Calculated properties

When AgAuCl4 (P21/c) is calculated with rev-vdW-DF2, the crystallographic density Dx is 5.21 g cm⁻³ and the decomposition energy (negative if stable) is 10 meV/atom.

Experiment gives Sn2Li5 (R-3m) a density of 3.54 g/cm³ (rhombohedral, from lattice constants). We ran r²SCAN on rhombohedral Sn2Li5 (R-3m) and found that its crystallographic density Dx is 3.58 g cm⁻³, its decomposition energy (negative if stable) is 0 meV/atom, its energy of cohesion is 2.49 eV atom⁻¹ and its DOS at the Fermi level is 0.15 per eV per atom.

We ran r²SCAN on monoclinic La3Sb2Te4 (P2_1/m) (no spin) and found that its crystallographic density Dx is 6.77 g cm⁻³, its energy of cohesion is 4.42 eV atom⁻¹ and its DOS at the Fermi level is 0.177 per eV per atom.

We ran r²SCAN on tetragonal Cs2AlF5 (cesium pentafluoroaluminate) (P4/mmm) and found that its crystallographic density Dx is 3.86 g cm⁻³, its decomposition energy (negative if stable) is -5 meV/atom and its energy of cohesion is 4.68 eV atom⁻¹.

We ran r²SCAN+rVV10 on tetragonal SnLa2Te4 (I-42d) and found that its crystallographic density Dx is 6.66 g cm⁻³, its decomposition energy (negative if stable) is 52 meV/atom and its energy of cohesion is 4.51 eV atom⁻¹.

We ran r²SCAN on rhombohedral Mn2CuLiO6 (R3) and found that its crystallographic density Dx is 5.04 g cm⁻³, its decomposition energy (negative if stable) is 16 meV/atom and its energy of cohesion is 4.63 eV atom⁻¹.

When orthorhombic Au6EuSi3 (Cmmm) is calculated with r²SCAN, the crystallographic density Dx is 12.08 g cm⁻³, the decomposition energy (negative if stable) is 22 meV/atom, the energy of cohesion is 3.97 eV atom⁻¹ and the DOS at the Fermi level is 0.42 per eV per atom.

We ran r²SCAN+U on rhombohedral FeAgCs2F6 (R-3m) and found that its crystallographic density Dx is 4.94 g cm⁻³ and its decomposition energy (negative if stable) is 14 meV/atom.

When tetragonal CrCoRb2O4 (I-4) is calculated with r²SCAN, the crystallographic density Dx is 4.44 g cm⁻³ and the energy of cohesion is 4.43 eV atom⁻¹.

We ran r²SCAN on tetragonal BaZnO2 (barium zincate) (I-42d) and found that its crystallographic density Dx is 6.19 g cm⁻³, its decomposition energy (negative if stable) is 92 meV/atom and its energy of cohesion is 4.47 eV atom⁻¹.

When monoclinic NpCaF5 (Cc) is calculated with r²SCAN, the crystallographic density Dx is 6.92 g cm⁻³, the decomposition energy (negative if stable) is 77 meV/atom and the energy of cohesion is 5.70 eV atom⁻¹.

We ran r²SCAN on Li2Mn2O3 (I4/mmm) and found that its crystallographic density Dx is 4.31 g cm⁻³, its decomposition energy (negative if stable) is 107 meV/atom, its energy of cohesion is 4.44 eV atom⁻¹ and its DOS at the Fermi level is 0.19 per eV per atom.

When LiGaH4 (Cmcm) is calculated with r²SCAN, the crystallographic density Dx is 2.09 g cm⁻³, the decomposition energy (negative if stable) is 9 meV/atom and the energy of cohesion is 2.45 eV atom⁻¹.

We ran r²SCAN on monoclinic Fe3CaO6 (C2/c) and found that its crystallographic density Dx is 4.28 g cm⁻³ and its energy of cohesion is 5.24 eV atom⁻¹.

When orthorhombic FeCuLaSrO5 (Pmm2) is calculated with r²SCAN+U, the crystallographic density Dx is 6.10 g cm⁻³ and the decomposition energy (negative if stable) is 38 meV/atom.

When orthorhombic AlCuTi (Cmcm) is calculated with PBE, the crystallographic density Dx is 5.21 g cm⁻³, the energy of cohesion is 4.41 eV atom⁻¹ and the DOS at the Fermi level is 0.63 per eV per atom.

When tetragonal AlBO3 (aluminum orthoborate) (I-4m2) is calculated with PBE, the crystallographic density Dx is 3.78 g cm⁻³, the decomposition energy (negative if stable) is 225 meV/atom and the energy of cohesion is 6.30 eV atom⁻¹.

When orthorhombic Ti2ThN4 (Pnma) is calculated with r²SCAN, the crystallographic density Dx is 7.72 g cm⁻³, the decomposition energy (negative if stable) is 90 meV/atom and the energy of cohesion is 6.59 eV atom⁻¹.

We ran r²SCAN on monoclinic CaLiSbO4 (P2/m) and found that its crystallographic density Dx is 4.64 g cm⁻³, its decomposition energy (negative if stable) is 55 meV/atom and its energy of cohesion is 4.77 eV atom⁻¹.

We ran r²SCAN+rVV10 on cubic ZnPbCs2F6 (Fm-3m) and found that its crystallographic density Dx is 6.06 g cm⁻³, its decomposition energy (negative if stable) is -3 meV/atom and its energy of cohesion is 3.95 eV atom⁻¹.

When Ba2La2Co4O11 (Pmmm) is calculated with r²SCAN, the crystallographic density Dx is 6.65 g cm⁻³, the decomposition energy (negative if stable) is 22 meV/atom and the energy of cohesion is 5.57 eV atom⁻¹.

We ran r²SCAN+rVV10 on tetragonal Cs2IrCl6 (cesium hexachloroiridate) (I4/mmm) and found that its crystallographic density Dx is 4.30 g cm⁻³ and its energy of cohesion is 3.45 eV atom⁻¹.

We ran r²SCAN on tetragonal ZnAuCuPd (P4/nmm) and found that its crystallographic density Dx is 12.60 g cm⁻³, its energy of cohesion is 3.49 eV atom⁻¹ and its DOS at the Fermi level is 0.265 per eV per atom.

When Be2SiO4 (R-3) is measured, the density is 2.96 g/cm³. We ran r²SCAN on Be2SiO4 (Cmmm) and found that its crystallographic density Dx is 3.58 g cm⁻³, its decomposition energy (negative if stable) is 444 meV/atom and its energy of cohesion is 5.94 eV atom⁻¹.